Simulation summary

Dy₂CuS₂O₁₄Te₂ (space group No. 2), (001) surface, terminated by Dy over O, from the bulk band edges / HSE06 hybrid DFT (remark: 4f levels left out) / ionization potential (IP) 8.2 eV
thallium bismuth telluride TlBiTe₂ (space group No. 166), vacant tellurium site (Vac_Te) / HSE06 hybrid DFT (remark: further charges may be stable) / (2+/0) CTL above the VBM 0.58 eV / (2+/0) CTL below the CBM 0.09 eV / (0/2−) CTL above the VBM 0.58 eV / (0/2−) CTL below the CBM 0.08 eV
corundum-type Ta₂Mg₄O₉, vacant oxygen site (Vac_O), Wyckoff 6f, x = 0.29, y = 0, z = 0.25 / r2SCAN with HSE06 band edges (remark: further charges may be stable) / FWHM at 300 K of the luminescence from hole capture by a centre of charge +1 0.70 eV
arsenopyrite-type RhP₂, silicon at the phosphorus position (Si_P), lattice site 4e (0.17, 0.12, 0.81), growth environment where the defect forms most readily / r2SCAN with HSE06 band edges / formation energy for EF in the middle of the band gap 0.65 eV
In3GaO6 (space group Ia-3), Sm on In's site, in the growth that favours it most / r2SCAN with HSE06 band edges / formation energy for EF in the middle of the band gap 1.33 eV
spinel Si₃N₄, neutral vacant nitrogen site (Vac_N), in the nitrogen-rich limit / r2SCAN meta-GGA / E_form 5.6 eV
Cu$_{3}$Tb$_{3}$Sb$_{4}$ (space group I$\bar{4}$3d), antisite Cu on the Tb sublattice, at the chemical potential limit most favorable to the defect / r2SCAN with HSE06 band edges (remark: further charges may be stable) / ΔEf(q = 0) with the Fermi energy at the VBM 1.99 eV / ΔEf(q = -1) with the Fermi energy at the VBM 2.00 eV / ΔEf(q = -2) with the Fermi energy at the VBM 2.06 eV
magnesium zirconium nitride MgZrN₂ (space group No. 141), interstitial hydrogen atom (Hᵢ) / r2SCAN with HSE06 band edges / (+/0) CTL above the VBM 1.59 eV / (+/0) CTL below the CBM 0.00 eV